Calculated properties

Compound & Symmetry & Functional & Remark & Formation energy [eV per atom] \\
\hline
hexagonal Co6WTa & P-6m2, no. 187 & DFT-PBE & doubtful: it includes the strain energy of another functional's geometry & -0.1 \\
TaP & P-6m2 & DFT-r2SCAN & - & -1.0 \\
LaMg4Si3 & P4/mmm & DFT-PBE & doubtful: it includes the strain energy of another functional's geometry & -0.3 \\
LuAlO3 & C2/m & MACE-MPA-0 (machine-learned potential) & - & -3.4 \\
rhombohedral ScSbSe2Te & R3m, no. 160 & optB88-vdW & - & -0.9 \\
tetragonal Ge5OSe4 & I4/mmm, no. 139 & MACE-MPA-0 (machine-learned potential) & - & -0.3 \\
cubic ordered Ta3Sn0.5Ge0.5 & Pm-3, no. 200 & PET-OMat-S (machine-learned potential) & - & -0.1 \\
trigonal SnVS3Se & P3m1, no. 156 & PBE+D3(BJ) & - & -0.6 \\